Simulation summary

Calculations on a 2D sheet of trigonal titanium tin sulfide (TiSn2S6) (P-31m) (1 layer) with r2SCAN+D3(BJ) yield an ionisation energy of 7.05 eV.
With optB88-vdW, we obtain for a substitutional bismuth impurity at the antimony site in trigonal zirconium platinum antimonide (Zr6PtSb2) (P31m) (1 in 12) (remark: doubtful: it includes the strain energy of another functional's geometry) a substitutional energy of 0.99 eV.
With HISS, we obtain for a (10-10)-oriented surface of rhombohedral francium potassium iodide (FrKI2) (R-3m) (12.0 Å film) a theoretical minimum direct energy gap of 3.595 eV.
Calculations on the (001) orthorhombic ordered Mg0.5Zn0.5S surface (Pnma) (13.7 Å film) with hybrid DFT (HSE06) yield a ⟨d_NN⟩ of 2.343 Å, a film thickness (nucleus to nucleus) of 12.07 Å and a smallest interatomic separation of 2.300 Å.
With DFT (LDA), we obtain for a neutral hydrogen interstitial in rutile-type ZrO2 (24-atom cell) (remark: doubtful) a total magnetization of the cell of 0.004 μ_B and a maximum local spin moment of 0.001 μ_B.
With MEAM (force field), we obtain for the (100) monoclinic Pt-Ni compound Pt2Ni5 surface (C2/m) (11.9 Å film) a surface energy σ of 2.48 J/m².
With DFT (r2SCAN), we obtain for the (100) monoclinic W-Mo compound W5Mo4 surface (C2/m) (4.7 Å film) a surface energy σ of 4.01 J/m².
With DFT (r2SCAN), we obtain for SrMgPdZn (R3m) a N(E) within ~0.4 eV of E_F of 0.474 states/eV per atom.
With MACE-MPA-0 (machine-learned potential), we obtain for InSbO3 (R3m) an atomic volume of 16.6 Å3/atom.
With hybrid DFT (HSE06), we obtain for a substitutional selenium impurity at the sulfur site (site 4 of 6) in a sheet of Sb3AsS6 (1 in 18) (remark: doubtful: it relaxed to a cell whose proportions differ from the given one's by over 8%) an ionisation energy of 6.03 eV.
With DFT (r2SCAN), we obtain for Ti substituting for Sn in chalcopyrite ZnSnAs2 (I-42d) (1 in 8) a theoretical largest gap near E_F of 0.661 eV and a theoretical E_gap (HOMO-LUMO) of 0.661 eV. As measured, undoped ZnSnAs2 (I-42d) has a band gap of 0.7 eV.
With PBEsol+DMFT, we obtain for TiCu3 (Pm-3m) a maximum dynamically screened moment of a d shell in the paramagnetic state of 0.803 μ_B, a maximum instantaneous local moment of a d shell of 1.797 μ_B and a mass enhancement m*/m of 1.455.
With DFT-PBEsol, we obtain for the (11-20) hexagonal Ho-Cd compound HoCd2 surface (P6/mmm) (4.9 Å film) a vacuum work function of 3.60 eV.
Calculations on a substitutional tungsten impurity at the niobium site (5-fold site) in γ-Nb4N3 (1 in 20) with hybrid DFT (HSE06) (remark: doubtful: it includes the strain energy of another functional's geometry) yield a substitutional energy of 2.07 eV.
With AM05, we obtain for In substituting for Ti (site 1 of 2) in La2Ti2SiO9 (C2/m) (1 in 4) a maximum local spin moment of 0.175 μ_B.
Calculations on a neutral lanthanum-site vacancy in rhombohedral lanthanum palladium zinc oxide (La2PdZnO6) (R-3) (30-atom cell) with EV93 yield a theoretical E_gap (HOMO-LUMO) of 0.159 eV.
Calculations on a 2D sheet of monoclinic VPt2S4Te2 (C2/m) (2 layers) with MS0 yield a magnetic moment per atom of 0.14 Bohr magnetons per atom.
With DFT-PBEsol, we obtain for orthorhombic hafnium zirconium gallium antimonide (Hf4Zr2GaSb2) (Amm2) a ΔE_f of -0.62 eV atom⁻¹.
With hybrid DFT (HSE06), we obtain for a (110) film of Y2NiIn (about 7 Å thick (on the ordered crystal's own axes)) a vacuum work function of 3.40 eV.
Calculations on the (001) surface of Rb2Te5 (C2/m) (10.2 Å film) with DFT (LDA) yield an ionisation energy of 3.50 eV.
With DFT (r2SCAN), we obtain for the (11-20) rhombohedral CdIn4P4Se surface (R3m) (4.2 Å film) a ⟨d_NN⟩ of 2.486 Å, a film thickness (nucleus to nucleus) of 2.584 Å and a smallest interatomic separation of 2.474 Å.
Calculations on a (10-10)-oriented surface of hexagonal titanium copper silicide (Ti2Cu3Si) (P6_3/mmc) (12.6 Å film) with hybrid DFT (HSE06) yield a theoretical band gap of 0.00 eV.
With DFT (r2SCAN), we obtain for hexagonal Ru-Co-Cu compound Ru2CoCu (P-6m2) (remark: doubtful) a magnetic moment per atom of 0.44 Bohr magnetons per atom.
Calculations on the (110) cubic Ba-Sr-Pd-Ag compound BaSrPdAg surface (F-43m) (10.8 Å film) with hybrid DFT (HSE06) yield a theoretical band gap of 0.00 eV.